First-principles data

PBEsol gives FeAl in Pm-3m (+1% biaxial strain in the (110) plane) (remark: doubtful) a lattice strain perpendicular to the (110) planes of -0.527 %. PBEsol predicts that stannite-type Cu2ZnSnSe4 ((110)-plane biaxial strain: -1.6%) has a lattice strain perpendicular to the (110) planes of 1.478 %. r2SCAN gives TiNbN2 in P4/mmm ((110)-plane biaxial strain: +1.6%) a lattice strain perpendicular to the (110) planes of -0.585 %. PBE predicts that Ta3Ga2 in P4/mbm ((110)-plane biaxial strain: +1%) has a lattice strain perpendicular to the (110) planes of -0.745 %. PBEsol predicts that SrPbRu2O6 in I-42m ((110)-plane biaxial strain: -2%) has a lattice strain perpendicular to the (110) planes of 2.229 %. PBEsol gives Ti2CuZnSi4 in P-4m2 ((110)-plane biaxial strain: +1.2%) a lattice strain perpendicular to the (110) planes of -0.455 %. PBEsol predicts that SrVSb2 in I4/mmm (+0.5% biaxial strain in the (110) plane) has a lattice strain perpendicular to the (110) planes of -0.433 %. PBE predicts that Ni2GaAl in P4/mmm (-2% biaxial strain in the (110) plane) has a lattice strain perpendicular to the (110) planes of 3.158 %. LDA predicts that SmPd2Ga2 in I4/mmm (-1% biaxial strain in the (110) plane) has a lattice strain perpendicular to the (110) planes of 1.477 %. PBE predicts that Mn2FeCo in P4mm ((110)-plane biaxial strain: +0.75%) has a lattice strain perpendicular to the (110) planes of -0.489 %. r2SCAN gives ScSi2NbO8 in I-4m2 ((110)-plane biaxial strain: -2.4%) a lattice strain perpendicular to the (110) planes of 2.737 %. LDA gives TlSe-type TlInTe2 ((110)-plane biaxial strain: +2%) a lattice strain perpendicular to the (110) planes of -1.498 %. PBEsol predicts that Ti5C2N3 in I4/mmm (+1% biaxial strain in the (110) plane) has a lattice strain perpendicular to the (110) planes of -0.410 %. PBE predicts that HgZnTe2 in P-4m2 (+3% biaxial strain in the (110) plane) has a lattice strain perpendicular to the (110) planes of -3.709 %. r2SCAN predicts that BaSr2Nb3O9 in P4/mmm ((110)-plane biaxial strain: +2.4%) has a lattice strain perpendicular to the (110) planes of -1.933 %. PBEsol gives collapsed tetragonal CaFe2As2 in I4/mmm (-1.6% biaxial strain in the (110) plane) a lattice strain perpendicular to the (110) planes of 0.881 %. PBEsol gives ordered Hf0.5Ti0.5CuGe in I4mm ((110)-plane biaxial strain: +3.6%) a lattice strain perpendicular to the (110) planes of -1.224 %. r2SCAN predicts that Hf3TiCN3 in P4mm ((110)-plane biaxial strain: -1%) has a lattice strain perpendicular to the (110) planes of 0.431 %. PBEsol gives Cs2Sn2Cl3Br3 in P4mm (+1.6% biaxial strain in the (110) plane) a lattice strain perpendicular to the (110) planes of -1.297 %. LDA predicts that ordered Ba0.5Ca0.5TiO3 in P4/mmm ((110)-plane biaxial strain: +2.4%) has a lattice strain perpendicular to the (110) planes of -1.493 %. r2SCAN gives TlSe-type In0.5Ga0.5Se ((110)-plane biaxial strain: +1.5%) a lattice strain perpendicular to the (110) planes of -1.216 %. PBEsol predicts that Fe6PtNi in P4/mmm (-1.5% biaxial strain in the (110) plane) has a lattice strain perpendicular to the (110) planes of 2.090 %. PBEsol gives In2GaP3 in I-4m2 ((110)-plane biaxial strain: -2%) a lattice strain perpendicular to the (110) planes of 2.071 %. r2SCAN predicts that TaN in I41md ((110)-plane biaxial strain: -1.5%) has a lattice strain perpendicular to the (110) planes of 0.783 %. PBEsol predicts that Ti2Ru4RhAl3 in P4mm ((110)-plane biaxial strain: -2.25%) has a lattice strain perpendicular to the (110) planes of 1.677 %. PBEsol gives Re3Mn3In2C2 in P4mm ((110)-plane biaxial strain: -0.5%) (remark: not the ground state) a lattice strain perpendicular to the (110) planes of 0.615 %. PBE gives W2Al in P42/mnm (+0.5% biaxial strain in the (110) plane) a lattice strain perpendicular to the (110) planes of -0.354 %. PBEsol gives Li4BaN2 in I41/amd ((110)-plane biaxial strain: +0.5%) a lattice strain perpendicular to the (110) planes of -0.494 %. PBEsol predicts that La2PbS4 in I-42d (-2.4% biaxial strain in the (110) plane) has a lattice strain perpendicular to the (110) planes of 2.823 %. PBEsol predicts that Ag3Au5 in I4/mmm ((110)-plane biaxial strain: +2%) has a lattice strain perpendicular to the (110) planes of -3.166 %. PBEsol predicts that ZrO2 in P42/nmc ((110)-plane biaxial strain: -1%) has a lattice strain perpendicular to the (110) planes of 0.413 %. PBE gives ordered K0.5Na0.5TaO3 in P4/mmm ((110)-plane biaxial strain: -2.4%) a lattice strain perpendicular to the (110) planes of 1.682 %.